DFT results

We ran r2SCAN-L on Ga substituting for Fe in LaFeCN in P4/nmm (1 in 8) and found that its density of states within about 0.4 eV of the Fermi level is 0.411 states/eV per atom, its spin polarisation near the Fermi level is -8.86 %, its net spin moment of the cell is 10.95 μB and its largest spin moment on one atom is 1.914 μB. We ran PBEsol on AuHS in Aem2 and found that its theoretical widest gap near the Fermi level is 1.685 eV and its theoretical gap between filled and empty levels is 1.685 eV. When K2NiTe2 (potassium nickel telluride) in C2/m is calculated with PET-OMat-S (machine-learned potential), the shear modulus (Hill average) is 9.20 GPa, the Young's modulus (Hill average) is 24.46 GPa, the Poisson's ratio (Hill average) is 0.329, the longitudinal speed of sound in a polycrystal is 2.972 km/s, the transverse speed of sound in a polycrystal is 1.501 km/s and the elastic Debye temperature is 158.0 K. We ran vdW-DF3-opt2 on a neutral Cd vacancy defect (Vac_{Cd}) (site 4 of 4) in Cd2HgTe3 (cadmium mercury telluride) in P3m1 (cell size N_atoms = 36) and found that its theoretical gap between filled and empty levels is 0.000 eV. When a Co-for-Mn substitution (Co_{Mn}) in intermetallic Ta2MnFe in P4/mmm (1 out of 8) is calculated with PBEsol, the density of states within about 0.4 eV of the Fermi level is 0.716 states/eV per atom, the spin polarisation near the Fermi level is 37.71 %, the net spin moment of the cell is 7.902 μB and the largest spin moment on one atom is 1.238 μB. When a neutral Hf vacancy defect (Vac_{Hf}) in ordered Hf0.5Ti0.5Ir2Zn in P4/mmm (relative to the pure elements, supercell of 32 atoms) is calculated with vdW-DF-cx (remark: doubtful: it includes the strain energy of another functional's geometry), the formation energy is 5.7 eV. When an In-for-Zn substitution (In_{Zn}) (next to 4 Te) in ordered ZnS0.2Te0.8 in Cm (1 out of 25) is calculated with HSE06 (remark: doubtful: it includes the strain energy of another functional's geometry), the substitution energy is 1.8 eV. We ran OFR2 on intermetallic CaNi2Pd2Ga6 in Amm2 and found that its formation energy is -0.5 eV/atom. When intermetallic MoCo3Al2(101) in P4/mmm (7.9 Å thin film) is calculated with BLYP, the density of states within about 0.2 eV of the Fermi level is 0.827 states/eV per atom. When an Au-for-Ge substitution (Au_{Ge}) in Ti5Ge3 (titanium germanide) in P63/mcm (1 out of 12) is calculated with MS0, the density of states within about 0.4 eV of the Fermi level is 0.676 states/eV per atom. We ran PBEsol on scheelite-type LiScF4 and found that its theoretical widest gap near the Fermi level is 6.377 eV and its theoretical gap between filled and empty levels is 6.377 eV. We ran vdW-DF2 on a Fe-for-Co substitution (Fe_{Co}) (next to 4 Co and 8 Ni) in intermetallic WCo3Ni4 in I4/mmm (1 out of 12) (remark: doubtful: it includes the strain energy of another functional's geometry) and found that its substitution energy is -0.2 eV. We ran r2SCAN+D3(BJ)-ATM on a Zn-for-Cu substitution (Zn_{Cu}) in Cs5CuO2Te in P4/mmm (1 out of 4) (remark: doubtful: it includes the strain energy of another functional's geometry) and found that its substitution energy is 0.2 eV. When RbSe3 (rubidium selenide) in P-1 is calculated with PET-OMat-S (machine-learned potential), the shear modulus (Hill average) is 3.94 GPa, the Young's modulus (Hill average) is 10.20 GPa, the highest zone-centre vibration of the computed cell is 250.3 cm⁻¹, the Poisson's ratio (Hill average) is 0.293, the longitudinal speed of sound in a polycrystal is 1.894 km/s and the transverse speed of sound in a polycrystal is 1.024 km/s. When a neutral In-on-Ga antisite (In_{Ga}) (site 1 of 3) in InGa3Al2As6 (indium gallium aluminum arsenide) in Pm (cell size N_atoms = 48) is calculated with HISS, the theoretical widest gap near the Fermi level is 1.772 eV and the theoretical gap between filled and empty levels is 1.772 eV. When a Si-for-P substitution (Si_{P}) (site 2 of 3) in Al6AsP5 in Cm (1 out of 15) is calculated with r2SCAN, the lattice constant a is 6.772 Å, the lattice constant b is 11.69 Å, the lattice constant c is 6.782 Å, the mean distance from the doped site to its 4 nearest neighbours is 2.426 Å and the change in volume per atom is 0.785 %. We ran r2SCAN+D4 on neutral interstitial C (C_{i}) in intermetallic Ag9In2Bi in P4/mmm (cell size N_atoms = 24) and found that its density of states within about 0.4 eV of the Fermi level is 0.266 states/eV per atom. When the (11-20) surface of TiZnGa in P-6m2 (4.2 Å film) is calculated with r2SCAN, the mean distance to the nearest neighbour is 2.693 Å, the distance between the film's outermost nuclei is 2.644 Å and the shortest distance between two atoms is 2.678 Å. We ran TASK on Li2TeF6 in P-31m (remark: doubtful) and found that its electron effective mass is 2.04 m_e. We ran r2SCAN on intermetallic Sr2Ag4GaSn3 in C222 (remark: doubtful: the k-mesh, or the interpolation on it, may be too coarse) and found that its lattice constant a is 6.446 Å, its lattice constant b is 6.480 Å and its lattice constant c is 11.75 Å. When intermetallic Fe7Ir(100) in I4/mmm (4.0 Å thin film) is calculated with r2SCAN, the surface energy is 2.5 J/m2. When Cl substituting for Se in PtBi2Se in R-3m (1 in 7) is calculated with LDA (remark: doubtful: it includes the strain energy of another functional's geometry), the substitution energy is -0.9 eV. We ran PBEsol on a Cu-for-Pd substitution (Cu_{Pd}) (site 3 of 4) in intermetallic HfPd9Zn2 in P4/mmm (1 out of 18) and found that its substitution energy is 0.0 eV. When MgPb2SSe2 in Imm2 is calculated with PET-OMat-S (machine-learned potential), the volume is 26 Å³/atom. When a (100)-oriented slab of intermetallic SrAu4ZnIn (around 7 Å in thickness) is calculated with HSE06, the work function is 4.2 eV. We ran r2SCAN+rVV10 on intermetallic Nb3Ni in Pm-3n and found that its density of states within about 0.4 eV of the Fermi level is 1.076 states/eV per atom. When the (11-20) surface of Ni2CuAl4 in R-3m (8.1 Å film) is calculated with PBEsol, the surface energy is 1.6 J/m2. We ran PBEsol on Ga3Al10Zn2P6As9 in P1 (closely spaced impurity pair) and found that its theoretical widest gap near the Fermi level is 1.216 eV and its theoretical gap between filled and empty levels is 0.000 eV. When neutral interstitial H (H_{i}) in FrTl2F7 (francium thallium fluoride) in Cmmm (cell size N_atoms = 30) is calculated with PBEsol, the theoretical gap between filled and empty levels is 0.503 eV. When an atomically thin sheet of ZrSe2Br2 in P-1 (2 ML) is calculated with HSEsol, the electron affinity is 4.2 eV. When a neutral In vacancy (site 4 of 4) in In9Sn2Bi in P4/mmm (24-atom cell) is calculated with PBEsol, the mean outward shift of the defect site's first shell of neighbours is -0.082 Å and the largest shift of a host atom is 0.182 Å. We ran r2SCAN on an Au-for-Ir substitution (Au_{Ir}) in intermetallic MgIrZn in Imma (doped with 8.33% gold) and found that its lattice constant a is 4.921 Å, its lattice constant b is 5.540 Å, its lattice constant c is 6.937 Å, its mean distance from the doped site to its 12 nearest neighbours is 2.838 Å and its change in volume per atom is 0.773 %.